Computed values

compound  space group  case  theory  remark  γ_surf [J/m²]
AuAg₄  I4/m  (110) surface plane, 13.6 Å thick layer  WC  doubtful: it includes the strain energy of another functional's geometry  1.3
ScTi4Ir5  P4/mmm  (110) surface, 8.3 Å film  PET-OMAD-S (machine-learned potential)  -  2.2